Calculated properties

crystal  symmetry  method  remark  result
NbC/AlN/GaN heterostructure under −2% strain with a 14-monolayer barrier and In in plane 5 of the channel  -  Ours   (PBE)  planes in order from the GaN  sheet carrier density n_s 23.4 10¹²/cm²; barrier height (mean) 2.05 eV; minimum nitride-plane buckling 0.60 Å; 2DEG depth 10.3 Å; intersubband spacing 0.949 eV
PtMgF6  R-3  DD-r2SCANH with spin-orbit coupling  -  computed band-gap energy 7.42 eV